First-principles data

Formula  Symmetry  System  Functional  Spin polarization near EF [%]  Total magnetic moment per cell [μB]  Maximum local spin moment [μB]
hexagonal europium silver phosphide (EuAgP)  P6_3/mmc  neutral N at an interstitial site, supercell of 24 atoms  HSE06 hybrid DFT  80.63  55.15  6.929